DFT results

Compound	Symmetry	Theory	Result
CuMn2Cr2VS8	Imm2	r2SCAN	net magnetic moment 1.14 μB per atom
Sc4B	No. 166	r2SCAN	volume 20.5 Å³ per atom
SrI2Br4	No. 88	HSE06	calculated band gap 2.02 eV
Fe3Co4B3	No. 186	r2SCAN	largest atomic moment 2.57 μB; magnetisation 1.56 T; size of the spin polarisation at Fermi level 35 %; lead of parallel spins over the best other order 108 meV per magnetic atom
Mn2Pd2ZnAl	No. 123	r2SCAN	calculated band gap 0.00 eV
YNiO(PO4)	No. 14	r2SCAN+U+rVV10	calculated band gap 4.19 eV
CaPdO2	No. 12	r2SCAN	density 5.65 g/cm³; cohesive energy 4.83 eV/atom
MgTiO2	No. 5	r2SCAN+U	formation energy -2.73 eV per atom
BaNi3Se4	No. 12	r2SCAN	net magnetic moment 0.00 μB per atom
MoCo	No. 67	a search for other structures (r2SCAN, from learned potentials' guesses)	height above the crystal of the lowest other structure that a search finds -72 meV per atom
NbPO5 (niobium oxyphosphate)	No. 15	r2SCAN	energy above competing phases 201 meV/atom
MnFe4In5O15	Cmcm	r2SCAN+U+rVV10	shear modulus 74 GPa; Young's modulus 197 GPa